Computed values

| formula | space group | theory | energy of formation [eV/atom] |
|---|---|---|---|
| LiTeO3F | No. 12 | HSE06+D3(BJ) | -1.33 |
| Al2SrS4 | No. 97 | optB88-vdW | -1.72 |